Task: estimate the MACE-MPA-0 (machine-learned potential) result for Ni3Pt in No. 166.
Answer: ΔEf 0.03 eV per atom

Task: estimate the PET-OMAD-S+D3(BJ) (machine-learned potential) result for Mg5SrTe6 in No. 12.
Answer: ΔEf -0.98 eV per atom

Q: What does r2SCAN+rVV10 give for CoHf3Sb2Ti3 in No. 189?
A: The ΔEf is -0.47 eV per atom.

Q: What does PET-OMat-S (machine-learned potential) give for P3Pu4Sb in No. 221?
A: The ΔEf is -1.02 eV per atom.

Q: What does HSE06 give for BaF6Pb in No. 148?
A: The ΔEf is -2.81 eV per atom.

In the lab, Si2V (hexagonal, P6222) shows a formation enthalpy of -122.2 kJ/mol (298 K).
Task: estimate the WC result for Si2V in No. 70 (remark: doubtful: it includes the strain energy of another functional's geometry).
Answer: ΔEf -0.21 eV per atom

Q: What does r2SCAN give for In2AlSb3 in Cm (remark: doubtful: it includes the strain energy of another functional's geometry)?
A: The ΔEf is 0.03 eV per atom.

Task: estimate the r2SCAN result for Ge6Nb2Ti in No. 21.
Answer: ΔEf -0.36 eV per atom

Q: What does PET-OMat-S (machine-learned potential) give for Ti4Ru5Sn in P4/mmm?
A: The ΔEf is -0.62 eV per atom.

Q: What does MS-B86bl give for BaSiSr in No. 216 (remark: doubtful: it includes the strain energy of another functional's geometry)?
A: The ΔEf is -0.32 eV per atom.

Q: What does PBEsol give for AsAuBi2 in No. 160?
A: The ΔEf is 0.06 eV per atom.

Task: estimate the LDA result for ε-Al8Fe5 (remark: doubtful: it includes the strain energy of another functional's geometry).
Answer: ΔEf -0.32 eV per atom